Calculated properties

- SrAuSb (space group No. 187): PBEsol bulk modulus B 55 GPa
- ZnIr$_{2}$Sn$_{2}$ (space group No. 164), lattice fixed to that of MgIr$_{2}$Sn$_{2}$: PBEsol phonon-induced electrical resistivity parallel to the basal plane at room temperature 26.30 uOhm cm, c-axis electron-phonon resistivity at room temperature 48.20 uOhm cm, EPC constant λ 0.830, mean free path of electrons at room temperature 4.646 nm